Calculated properties

formula & space group & method & remark & ΔH$_{f}$ [eV per atom] \\
\hline
TaWN$_{2}$ & Pmn2$_{1}$ & PET-MAD-S 1.6 (machine-learned potential) & - & -0.53 \\
TiOsGa2 & F-43m & DFT (PBEsol) & - & -0.22 \\
ScAg2GaS4 & I-4 & DFT (PBEsol) & - & -0.82 \\
WRuAg2 & Amm2 & hybrid DFT (HSE06) & - & 0.66 \\
BeZn3S2Te2 & Amm2 & PET-OMat-S+D3(BJ) (machine-learned potential) & - & -0.57 \\
Cs$_{2}$CdSnI$_{6}$ & Fm$\bar{3}$m & WC & - & -1.23 \\
InGe$_{2}$Sb & I$\bar{4}$2d & SCAN+rVV10 & doubtful: it includes the strain energy of another functional's geometry & 0.09 \\
Pb5SSe3Te & R3m & DFT-LDA & - & -0.57 \\
SrLi$_{2}$SiSSe$_{3}$ & Cm & DFT (PBEsol) & - & -1.26 \\
HgZn3STe3 & P3m1 & GAM & - & -0.25 \\
Na$_{2}$PbGeS$_{4}$ & I$\bar{4}$2m & PET-OMat-S (machine-learned potential) & - & -0.74 \\
Ru$_{2}$Pt$_{3}$ & R$\bar{3}$m & optB86b-vdW & doubtful: it includes the strain energy of another functional's geometry & -0.01 \\
ScNiRhSi2 & I-4m2 & r2SCAN-L & - & -0.82 \\
LaYAl$_{2}$ & Amm2 & optPBE-vdW & - & -0.42 \\
TiTaMoAl & Pmmm & DFT (r2SCAN) & - & -0.22 \\
ZrCo$_{4}$Sn & F$\bar{4}$3m & DFT (PBEsol) & - & -0.25 \\
In$_{4}$SbBi$_{3}$ & P$\bar{4}$3m & DFT (PBEsol) & - & 0.03 \\
Tl$_{2}$SnHg$_{2}$Te$_{4}$ & C2/m & MS0 & doubtful: it includes the strain energy of another functional's geometry & -0.19 \\
Na$_{2}$BiInTe$_{4}$ & P2/m & DFT (r2SCAN) & - & -0.67 \\
tetragonal MgFeNi2C (magnesium iron nickel carbide) & P4/mmm & DFT-LDA & - & -0.18 \\
BaTeF6 & C2/m & PBEsol+D3(BJ) & doubtful: it includes the strain energy of another functional's geometry & -2.77 \\
TiRuRhAl & F$\bar{4}$3m & DFT-LDA & - & -0.97 \\
CsRbGe$_{2}$F$_{6}$ & Pm & DFT (PBEsol) & - & -2.47 \\
Sr2TeI2 & P-3m1 & DFT-LDA & - & -1.95 \\